Ti2CoAg (I4/mmm) was studied in r²SCAN (remark: doubtful), where its lowest optical phonon at the zone centre (negative if imaginary) equals 117.0 cm⁻¹. Nb₃Co₄Ge₂Si₂ (No. 71) was studied in GGA-PBEsol, where its lowest optical phonon at the zone centre (negative if imaginary) equals 92.79 cm⁻¹. GeZr₃O₈ (No. 115) was studied in MACE-MPA-0 (machine-learned potential), where its lowest optical phonon at the zone centre (negative if imaginary) equals -136.7 cm⁻¹. Within HSE06+D3, CS₂ (carbon bisulfide) (No. 64) (at 1 GPa) is found to have a lowest optical phonon at the zone centre (negative if imaginary) of 35.57 cm⁻¹. Cr₄IrCoSi₂ (No. 115) was studied in SevenNet-l3i5 (machine-learned potential), where its lowest optical phonon at the zone centre (negative if imaginary) equals 96.76 cm⁻¹. Within PET-MAD-S 1.6 (machine-learned potential), AlB2-type TaB2 (P6/mmm) (+1.2% uniaxial strain along [11-20]) is found to have a lowest optical phonon at the zone centre (negative if imaginary) of 409.3 cm⁻¹. WPt6Sn (P4/mmm) was studied in MACE-MPA-0 (machine-learned potential), where its lowest optical phonon at the zone centre (negative if imaginary) equals 52.33 cm⁻¹. Ti₇Ga₂O₆ (No. 12) was studied in PET-OMat-S (machine-learned potential), where its lowest optical phonon at the zone centre (negative if imaginary) equals 117.1 cm⁻¹. Within MACE-MPA-0 (machine-learned potential), Li₂GeO₃ (lithium metagermanate) (No. 44) is found to have a lowest optical phonon at the zone centre (negative if imaginary) of 209.7 cm⁻¹. Nb₆AlPb (No. 200) was studied in PET-OMAD-S (machine-learned potential), where its lowest optical phonon at the zone centre (negative if imaginary) equals 83.33 cm⁻¹. Ga₃Al₂P₄Bi (No. 160) was studied in PET-MAD-S 1.6 (machine-learned potential), where its lowest optical phonon at the zone centre (negative if imaginary) equals 37.78 cm⁻¹. Within PET-MAD-S 1.6 (machine-learned potential), Sc3InAl2N6 (Amm2) is found to have a lowest optical phonon at the zone centre (negative if imaginary) of -130.8 cm⁻¹. Within PET-OMAD-S (machine-learned potential), Pt2RhAl3 (P4/mmm) is found to have a lowest optical phonon at the zone centre (negative if imaginary) of 56.27 cm⁻¹. Pb₂SnCdTe₄ (No. 166) was studied in SevenNet-0 (machine-learned potential), where its lowest optical phonon at the zone centre (negative if imaginary) equals 32.14 cm⁻¹. Within PET-MAD-S 1.6+D3(BJ) (machine-learned potential), SrGaSiH (No. 156) (ε_biax = +1.2% in the (101̄0) plane) is found to have a lowest optical phonon at the zone centre (negative if imaginary) of 126.6 cm⁻¹. Nb2Co3Mo (R-3m) was studied in GGA-PBEsol, where its lowest optical phonon at the zone centre (negative if imaginary) equals 83.26 cm⁻¹. Mn₅Si₂Al (No. 139) was studied in GGA-PBEsol, where its lowest optical phonon at the zone centre (negative if imaginary) equals 179.8 cm⁻¹. Within SevenNet-0+D3(BJ) (machine-learned potential), CClN (No. 160) is found to have a lowest optical phonon at the zone centre (negative if imaginary) of 97.55 cm⁻¹. MgAt2 (I-42d) was studied in HISS, where its lowest optical phonon at the zone centre (negative if imaginary) equals 23.94 cm⁻¹. Hf4FeIr3 (I4/mmm) was studied in GGA-PBEsol, where its lowest optical phonon at the zone centre (negative if imaginary) equals 80.98 cm⁻¹. Within PET-OMat-S (machine-learned potential), Lu₅BiSe₄ (No. 71) is found to have a lowest optical phonon at the zone centre (negative if imaginary) of 24.26 cm⁻¹. Zr2PdAuGa4 (Amm2) was studied in MACE-MPA-0 (machine-learned potential), where its lowest optical phonon at the zone centre (negative if imaginary) equals 68.58 cm⁻¹. CaZnPH (No. 186) was studied in MACE-MPA-0 (machine-learned potential), where its lowest optical phonon at the zone centre (negative if imaginary) equals 89.81 cm⁻¹. Al₅P₂As₂Sb (No. 5) was studied in MACE-MPA-0 (machine-learned potential), where its lowest optical phonon at the zone centre (negative if imaginary) equals 105.4 cm⁻¹.